1. Al5AgTi2 in P2, monoclinic: DFT (PBE) average DOS within approximately ±0.2 eV of the Fermi level 0.661 states/eV per atom
2. Os in P6_3/mmc, hexagonal, -1% uniaxial strain along [11-20]: DFT (PBE) average DOS within approximately ±0.2 eV of the Fermi level 0.574 states/eV per atom, avg. Fermi velocity vF 7.997 10⁵ m/s